Calculated properties

reaction Rh(EtCp)(cod)* → Rh(cyclo[CH2CH2CHCHCH2CHCHCH])(EtCp)* + H* on Rh(211) precovered with 7.9 NH per nm², 1.78 nm² cell, cod: 1,5-cyclooctadiene; harmonic transition-state theory on rev-vdW-DF2 (remark: this method missed its lab check on clean surfaces' barriers; may be too fast, as any rise to the separated fragments isn't counted); log10 of the forward rate constant in s⁻¹ (200 °C) 3.3; log10 of the forward rate constant in s⁻¹ (300 °C) 4.9; log10 of the forward rate constant in s⁻¹ (400 °C) 6.1
reaction H$_2$* → 2 H* on Ru(0001) precovered with 1.9 Me-amd per nm², 1.59 nm² cell, Me-amd: N,N'-dimethylacetamidinate; harmonic transition-state theory on optB88-vdW//rev-vdW-DF2 (remark: the same calculation in rev-vdW-DF2 missed its lab check on clean surfaces' barriers); log10 of the forward rate constant in s⁻¹ (200 °C) 12.7; log10 of the forward rate constant in s⁻¹ (300 °C) 12.8; log10 of the forward rate constant in s⁻¹ (400 °C) 12.8; log10 of the backward rate constant in s⁻¹ (300 °C, per site at unit coverages) 7.3; log10 of the reaction probability per collision from the gas (300 °C, if the layer doesn't block it) 0.0
reaction Al(N(CH3)2)2* → Al(N(CH3)2)* + N(CH3)2* on Al-terminated θ-CuAl2(001) precovered with 13.7 O per nm², 1.46 nm² cell; harmonic transition-state theory on rev-vdW-DF2 (remark: this method missed its lab check on clean surfaces' barriers; the surface itself rearranges; the layer rearranges into a lower form than its reference; the layer has a lower arrangement that the search missed; the saddle has no imaginary mode on a rigid slab; counts from the reactant's rearranged layer; may include a further rebuilding of the surface); log10 of the forward rate constant in s⁻¹ (200 °C) 11.5; log10 of the forward rate constant in s⁻¹ (300 °C) 11.8; log10 of the forward rate constant in s⁻¹ (400 °C) 12.0
adsorbed CH$_3$N(CH$_2$)CH$_2$ splitting into adsorbed CH$_2$NCH$_2$ and CH$_3$ on the η2-CuAl(001) slab (Al/Cu-terminated, axes b < c < a); harmonic transition-state theory on optB88-vdW//rev-vdW-DF2 (remark: the same calculation in rev-vdW-DF2 missed its lab check on barriers; a stray imaginary mode, so a lower structure may lie near); log10 of the forward rate constant in s⁻¹ (200 °C) -3.4; log10 of the forward rate constant in s⁻¹ (300 °C) -0.3; log10 of the forward rate constant in s⁻¹ (400 °C) 2.0; log10 of the backward rate constant in s⁻¹ (300 °C, per site at unit coverages) -6.0